Simulation summary

Crystal & Symmetry & Theory & Result \\
\hline
orthorhombic Ti₃Si & Pmmn, no. 59 & r2SCAN & unscreened plasma energy of free electrons 2.63 eV; least unscreened plasma energy over polarisations 2.46 eV; lowest plasmon 17.74 eV; sunlight absorbed by an opaque piece 42 %; daylight through a 10 nm film 20 %; width of hyperbolic range 0.00 eV \\
triclinic LuMoO₄Br & P1̄, no. 2 & r²SCAN with spin–orbit coupling & r2SCAN gap with the coupling 2.25 eV \\
monoclinic Sc₂AlGe & P2₁/m, no. 11 & r2SCAN & electrons per atom (filled shells, Sc 3d) 1.8; band centre from the Fermi level (filled shells, Sc 3d) -1.45 eV; electrons per atom (filled shells, Al 3p) 2.5; band centre from the Fermi level (filled shells, Al 3p) -2.37 eV; electrons per atom (filled shells, Ge 4s) 1.3; band centre from the Fermi level (filled shells, Ge 4s) -8.87 eV \\
hexagonal HfZrAs₂ & P6₃mc, no. 186 & r2SCAN & quadrupole coupling size (Zr) 13.5 MHz; highest NQR line (Zr) 4.05 MHz \\
hexagonal DyPtP & P6̄m2, no. 187 & r2SCAN & bulk modulus 140 GPa \\
monoclinic Ac(OH)₂Br & P2₁/m, no. 11 & r2SCAN & electron density of states mass 0.34 m_e; effective density of conduction states at 300 K 4.9e+18 per cm³; distance to the next conduction band 0.27 eV; hole mass 1.9 m_e; hole density of states mass 2.4 m_e; effective density of valence states at 300 K 9.3e+19 per cm³ \\
orthorhombic YScCo₂Ga & Imm2, no. 44 & r2SCAN & mean Bader charge (Y) 1.50 e; mean Bader charge (Sc) 1.48 e; mean Bader charge (Co) -1.14 e; mean Bader charge (Ga) -0.71 e \\
trigonal NaTlWCl₆ & P3̄1c, no. 163 & r²SCAN+U+rVV10 & energy above hull 61 meV/atom; density 3.94 g/cm³ \\
Y3MgRhIr2In2 & Amm2 & r2SCAN & computed band gap with spin-orbit coupling 0.00 eV \\
monoclinic KMnInBr₄ & P2₁/m, no. 11 & r²SCAN+U+rVV10 & mean spins with what they induce (Mn) 5 μB \\
tetragonal Er₂Ni₂In & P4/mbm, no. 127 & r2SCAN & electrons per atom (filled shells, Er 5d) 2.2; band centre from the Fermi level (filled shells, Er 5d) -2.29 eV; electrons per atom (filled shells, Ni 3d) 8.9; band centre from the Fermi level (filled shells, Ni 3d) -1.77 eV; electrons per atom (filled shells, In 5s) 1.1; band centre from the Fermi level (filled shells, In 5s) -6.04 eV \\
monoclinic CaMnCoAs₂ & Cm, no. 8 & r2SCAN & field gradient Vzz (Ca) 1.90 ×10²¹ V/m²; field gradient's asymmetry (Ca) 0.68; quadrupole coupling size (Ca) 1.87 MHz; highest NQR line (Ca) 0.382 MHz; field gradient Vzz (Mn) -1.47 ×10²¹ V/m²; field gradient's asymmetry (Mn) 0.91 \\
rhombohedral KNaAl₂Br₈ & R3̄, no. 148 & r²SCAN+rVV10 & field gradient Vzz (K) -0.26 ×10²¹ V/m²; field gradient's asymmetry (K) 0.00; quadrupole coupling size (K) 0.375 MHz; highest NQR line (K) 0.187 MHz; field gradient Vzz (Na) -0.086 ×10²¹ V/m²; field gradient's asymmetry (Na) 0.00 \\
orthorhombic BaSr₂CdO₄ & Cmcm, no. 63 & r2SCAN & hole mass (along a) 3.6 m_e; hole mass (along c) 16 m_e; hole mass (along b) 23 m_e \\
triclinic C₂₀H₁₀Cl₆O₂ & P1̄, no. 2 & r²SCAN+rVV10 & electrons per atom (filled shells, Cl 3p) 5.0; band centre from the valence band top (filled shells, Cl 3p) -3.11 eV \\
tetragonal La₈Bi₅Sb & I4̄, no. 82 & r²SCAN+rVV10 & energy of formation -1.16 eV/atom \\
triclinic C₂H₃KN₈O₂ & P1̄, no. 2 & r2SCAN & r2SCAN gap without the coupling 2.83 eV \\
trigonal Ra₂CaTe₃ & P3̄m1, no. 164 & r²SCAN+rVV10 & computed least direct gap 2.43 eV; computed band gap with spin-orbit coupling 1.69 eV \\
rhombohedral Ni₃Cr₂V(PO₄)₆ & R3, no. 146 & r²SCAN+U & energy of formation -2.14 eV/atom \\
triclinic C₈H₁₈N₃OP & P1̄, no. 2 & r²SCAN with spin–orbit coupling & r2SCAN gap with the coupling 5.59 eV \\
CaLa3Si8 & P-4m2 & r2SCAN & shear modulus 43.5 GPa; Young's modulus 110 GPa; Poisson ratio 0.26; density 4.36 g/cm³; hydrostatic bulk modulus 73.8 GPa; universal anisotropy index 0.17 \\
monoclinic Zn₂NiAsO₆ & C2/c, no. 15 & r²SCAN+U & quadrupole coupling size (Ni) 15.5 MHz; highest NQR line (Ni) 7.78 MHz; field gradient Vzz (As) -1.10 ×10²¹ V/m²; field gradient's asymmetry (As) 0.55; quadrupole coupling size (As) 8.30 MHz; highest NQR line (As) 4.35 MHz \\
tetragonal La₂Rh₄PtSb₃ & P4̄m2, no. 115 & r2SCAN & electrons per atom (filled shells, Pt 5d) 9.1; band centre from the Fermi level (filled shells, Pt 5d) -2.94 eV; electrons per atom (filled shells, Sb 5s) 1.5; band centre from the Fermi level (filled shells, Sb 5s) -10.28 eV; electrons per atom (filled shells, Sb 5p) 3.3; band centre from the Fermi level (filled shells, Sb 5p) -3.97 eV \\
orthorhombic La₄CuGe₈ & Pmm2, no. 25 & r2SCAN & reflectance (450 nm) 47 %; reflectance (550 nm) 49 %; reflectance (633 nm) 52 %; reflectance (650 nm) 53 % \\